| crystal | system | functional | shortest bond from adsorbate C to surface Rh [Å] | longest Rh-C bond length within the adsorbate [Å] | longest C-C bond length within the adsorbate [Å] |
|---|---|---|---|---|---|
| adsorbed Rh(CH2CHCH2)3 on Rh(111) with preadsorbed O at 5.1 atoms/nm² | slab area 1.57 × 10⁻¹⁴ cm² per cell | rev-vdW-DF2 | 2.19 | 2.40 | 1.45 |